| formula | space group | system | measured | method | work function φ [eV] |
|---|---|---|---|---|---|
| TaNb₂ | Fmmm | (0 0 1) facet, 21.1 Å film | - | GGA-PBEsol | 4.63 |
| Pd₆Ge₂Si | P6̄2m | (101̄0) facet, 5.8 Å film | - | GGA-PBE | 4.59 |
| ordered Zr₀.₅Ti₀.₅Si | P2₁/m | (0 1 0) facet, 3.7 Å film | - | BLYP | 3.38 |
| AlB2-type HfB₂ | P6/mmm | (112̄0) facet, 10.9 Å film | HfB2 (P6/mmm): work function 3.85 eV | r²SCAN | 4.44 |